Calculated properties

1. amorphous In-Ga-Zn-O (In:Ga:Zn = 2:1:2), O atom (bonded to 3 In; 3.28 Å from the defect) at an O vacancy (charge +2; the missing O was bonded to 3 In and 1 Zn; nearest metals In at 2.1 Å, Zn at 2.1 Å, In at 2.3 Å, In at 2.7 Å and In at 3.3 Å): DFT-r2SCAN (remark: such values missed their lab check; a learned potential made the glass) oxygen-17 quadrupolar coupling C_Q 6.07 MHz, quadrupolar asymmetry parameter ηQ 0.40